DFT results

| Formula | Symmetry | Functional | Remark | Result | measured |
|---|---|---|---|---|---|
| cubic ScPdAuGa | F4̄3m, no. 216 | revTPSS | - | shear modulus 18 GPa; Young's modulus 52 GPa | - |
| (110)-oriented orthorhombic Mn₃B₄ surface | Immm, no. 71 | r2SCAN meta-GGA | - | surface energy 2.31 J/m² | - |
| monoclinic Zr₂O₃(CO₃) | P2₁/c, no. 14 | r2SCAN+rVV10 | - | volume 10.9 Å³ per atom | - |
| orthorhombic BaSe₂S | Cmm2, no. 35 | r2SCAN+rVV10 | - | formation energy -1.28 eV per atom | - |
| Y2BiO5 | P-1 | r2SCAN+rVV10 | - | calculated least direct gap 1.39 eV | - |
| (011)-oriented orthorhombic BaB₃C₂N surface | Pmma, no. 51 | r2SCAN meta-GGA | - | work function 2.38 eV | - |
| CuHf2O5 | Pc | r2SCAN meta-GGA | - | largest atomic moment 0.61 μB; magnetisation 0.00 T; lead of parallel spins over the best other order -63 meV per magnetic atom | - |
| (131)-oriented orthorhombic silica surface | Cmc2₁, no. 36 | r2SCAN+rVV10 | may be polar | surface energy 1.74 J/m² | SiO2 (amorphous): mean surface energy 0.259 J/m² (296 K, surface enthalpy, dried precipitated silica gel, heat of solution calorimetry) |